Computed values

| compound | case | method | remark | result |
|---|---|---|---|---|
| bilayer of GaSe-type GaInSe2 (Se-In-Ga-Se from the bottom) on ZrSe2 sliding from AbC AbbA to AbC BccB stacking | stacking sequence read from the bottom up, capital letters denote anions, lattice-matched by strain | optB86b-vdW | not checked against measurements | lattice constant 3.826 Å; change in the electrostatic potential step (vacuum above minus below) -51.7 mV; switchable 2D polarization (half the magnitude of the change in the vertical dipole per area) 0.229 pC/m |
| PtSSe (Se-Pt-S from the bottom) on PtSe2 bilayer as its top layer slides from the AbC AcB into the AbC BaC stacking | stacking sequence read from the bottom up, capital letters denote anions, lattice-matched by strain | rev-vdW-DF2 | not checked against measurements | lattice constant 3.669 Å; change in the electrostatic potential step (vacuum above minus below) -171.0 mV; switchable 2D polarization (half the magnitude of the change in the vertical dipole per area) 0.757 pC/m |
| a bilayer of PtSSe (Se-Pt-S from the bottom) on SnS2 sliding from AbC AcB to AbC BaC stacking | sites lettered from the bottom, anions in capitals, strained to a common lattice | optB86b-vdW | not checked against measurements | lattice constant 3.646 Å; change in the electrostatic potential step (vacuum above minus below) -208.7 mV; switchable 2D polarization (half the magnitude of the change in the vertical dipole per area) 0.924 pC/m |
| a bilayer of H-WSTe (S-W-Te from the bottom) on H-WSTe (Te-W-S from the bottom) sliding from AbA BcB to AbA CaC stacking | sites lettered from the bottom, anions in capitals | r2SCAN+rVV10 | not checked against measurements | lattice constant (fixed at the lone layer's) 3.350 Å; magnitude of the electrostatic potential step across a lone H-WSTe layer on this lattice 1.459 V; change in the electrostatic potential step (vacuum above minus below) 153.8 mV; switchable 2D polarization (half the magnitude of the change in the vertical dipole per area) 0.681 pC/m; interlayer binding energy 22.16 meV/Å²; sliding barrier 17.31 meV per unit cell |
| ZrSSe (Se-Zr-S from the bottom) on ZrS2 bilayer as its top layer slides from the AbC AcB into the AbC BaC stacking | stacking sequence read from the bottom up, capital letters denote anions, lattice-matched by strain | LDA | not checked against measurements | lattice constant 3.631 Å; change in the electrostatic potential step (vacuum above minus below) -188.2 mV; switchable 2D polarization (half the magnitude of the change in the vertical dipole per area) 0.833 pC/m; sliding barrier (out of AbC AcB stacking) 13.86 meV per unit cell; sliding barrier per area (out of AbC AcB stacking) 1.214 meV/Å²; sliding barrier (out of AbC BaC stacking) 9.51 meV per unit cell |
| antiparallel CdI2-type CaCl2 bilayer along the AbC AcB → AbC BaC sliding path | stacking listed bottom to top, anions in uppercase | r2SCAN+rVV10 | - | lattice constant (fixed at the lone layer's) 4.075 Å |
| bilayer of boron phosphide on WSSe (Se-W-S from the bottom) sliding from AbA Ba to AbA Cb stacking | stacking sequence read from the bottom up, capital letters denote anions, lattice-matched by strain | LDA | not checked against measurements | lattice constant 3.186 Å; change in the electrostatic potential step (vacuum above minus below) 175.4 mV; switchable 2D polarization (half the magnitude of the change in the vertical dipole per area) 0.776 pC/m; sliding barrier (out of AbA Cb stacking) 29.24 meV per unit cell; sliding barrier per area (out of AbA Cb stacking) 3.326 meV/Å²; sliding barrier (out of AbA Ba stacking) 0.60 meV per unit cell |
| bilayer of WSiGeN4 (N-Ge-N-W-N-Si-N from the bottom) on MoSi2N4 sliding from AbBcBbA BcCaCcB to AbBcBbA CaAbAaC stacking | stacking sequence read from the bottom up, capital letters denote anions, lattice-matched by strain | rev-vdW-DF2 | not checked against measurements | lattice constant 2.930 Å; change in the electrostatic potential step (vacuum above minus below) -216.2 mV; switchable 2D polarization (half the magnitude of the change in the vertical dipole per area) 0.957 pC/m; peak interlayer shear stress (out of AbBcBbA BcCaCcB stacking) 540 MPa |
| a bilayer of PtSSe (S-Pt-Se from the bottom) on GaS sliding from AbbA BaC to AbbA CbA stacking | sites lettered from the bottom, anions in capitals, strained to a common lattice | rev-vdW-DF2 | not checked against measurements | lattice constant 3.614 Å; change in the electrostatic potential step (vacuum above minus below) -123.0 mV; switchable 2D polarization (half the magnitude of the change in the vertical dipole per area) 0.545 pC/m |
| parallel bilayer of GaSe-type AlS on GaS sliding from AbbA BccB to AbbA CaaC stacking | stacking sequence read from the bottom up, capital letters denote anions, lattice-matched by strain | LDA | not checked against measurements | lattice constant 3.523 Å; change in the electrostatic potential step (vacuum above minus below) 12.6 mV; switchable 2D polarization (half the magnitude of the change in the vertical dipole per area) 0.056 pC/m; sliding barrier (out of AbbA CaaC stacking) 12.44 meV per unit cell; sliding barrier per area (out of AbbA CaaC stacking) 1.158 meV/Å²; sliding barrier (out of AbbA BccB stacking) 11.76 meV per unit cell |
| bilayer of MoSiGeN4 (N-Si-N-Mo-N-Ge-N from the bottom) on MoSiGeN4 (N-Ge-N-Mo-N-Si-N from the bottom) sliding from AbBcBbA BcCaCcB to AbBcBbA CaAbAaC stacking | stacking listed bottom to top, anions in uppercase | rev-vdW-DF2 | not checked against measurements | lattice constant (fixed at the lone layer's) 2.955 Å; change in the electrostatic potential step (vacuum above minus below) -329.2 mV; switchable 2D polarization (half the magnitude of the change in the vertical dipole per area) 1.457 pC/m; peak interlayer shear stress 511 MPa; 2D elastic constant C11 of one layer 487.8 N/m; 2D elastic constant C12 of one layer 145.2 N/m |
| 4-layer GaS stack in AbbA BccB CaaC BccB stacking order | stacking listed bottom to top, anions in uppercase | LDA | not checked against measurements | lattice constant (fixed at the lone layer's) 3.532 Å; electrostatic potential step (vacuum above minus below) -23.3 mV; out-of-plane 2D polarization (positive upward) -0.206 pC/m |
| 6-layer WS2 with stacking order AbA-CaC-AbA-BcB-AbA-BcB | stacking listed bottom to top, anions in uppercase | optB86b-vdW | not checked against measurements | lattice constant (fixed at the lone layer's) 3.168 Å; electrostatic potential step (vacuum above minus below) -57.7 mV; out-of-plane 2D polarization (positive upward) -0.511 pC/m |
| antiparallel bilayer of H-WTe2 on PtS2 sliding from AbC AcA to AbC BaB stacking | stacking sequence read from the bottom up, capital letters denote anions, lattice-matched by strain | r2SCAN+rVV10 | not checked against measurements | lattice constant 3.534 Å; biaxial strain of the PtS2 layer 0.18 %; biaxial strain of the H-WTe2 layer -0.20 %; change in the electrostatic potential step (vacuum above minus below) -178.2 mV; switchable 2D polarization (half the magnitude of the change in the vertical dipole per area) 0.789 pC/m; interlayer binding energy (in AbC AcA stacking) 21.72 meV/Å² |
| a bilayer of α-In2Se3-type In2Te3 (fourfold side down) on α-In2Se3-type In2Te3 (fourfold side up) sliding from AcBbA BaAcB to AcBbA CbBaC stacking | sites lettered from the bottom, anions in capitals | LDA | not checked against measurements | lattice constant (fixed at the lone layer's) 4.264 Å; peak interlayer shear stress (out of AcBbA CbBaC stacking) 510 MPa |
| AbBcBbA BcCaCcB → AbBcBbA CaAbAaC interlayer slide in parallel bilayer WSi2N4 | biaxial strain of +2%, stacking sequence read from the bottom up, capital letters denote anions | LDA | not checked against measurements | lattice constant (fixed at the lone layer's with this strain) 2.943 Å; change in the electrostatic potential step (vacuum above minus below) -365.2 mV; switchable 2D polarization (half the magnitude of the change in the vertical dipole per area) 1.617 pC/m; sliding barrier 12.42 meV per unit cell; sliding barrier per area 1.656 meV/Å²; peak interlayer shear stress 490 MPa |